[DFT (r2SCAN)] K2HOBr in P21/m, (100) surface, 19.0 Å film: distance between the film's outermost nuclei = 16.62 Å, shortest distance between two atoms = 0.968 Å
[r2SCAN+rVV10] ZnVF5 in C2/c: largest spin moment on one atom = 1.629 μB
[DFT (LDA)] Mg2NiBr6 in C2/m, ultrathin sheet, 1 ML: net magnetic moment = 0.22 μB/atom
[DFT-PBEsol] Ca6Sn2O in Fm-3m, Mn_Sn defect, sublattice concentration 1/8 (remark: doubtful): substitution energy = 4.33 eV
[DFT-PBEsol] SrPd2InSn in P4/nmm (remark: without LO-TO splitting): highest zone-center phonon frequency = 192 cm-1
[DFT (r2SCAN)] CaAgAl3 in I4mm: density of states within about 0.4 eV of the Fermi level = 0.337 states/eV per atom
[DFT-PBEsol] Sc2PdCuAl4(110) surface in Amm2, film thickness 8.8 Å: work function = 4.35 eV
[r2SCAN+SOC] Y2Ir3Ga in P63/mmc (remark: doubtful: it includes the strain energy of another functional's geometry): formation energy = -0.90 eV/atom
[DFT-PBEsol] In2GaPSb2 in I-4m2, Ga_Sb× defect, 30-atom host supercell, chemical potentials taken from the elemental phases: formation energy = 1.11 eV
[DFT (LDA)] ScHfAg(001) surface in Pnma, film thickness 12.0 Å: density of states within about 0.2 eV of the Fermi level = 1.742 states/eV per atom
[DFT (r2SCAN)] Ni8In3AuZn4 in Immm: formation energy = -0.14 eV/atom
[SOGGA] ordered PbS0.5Se0.25Te0.25(10-10) surface in R-3m, film thickness 5.0 Å: ionization energy = 4.78 eV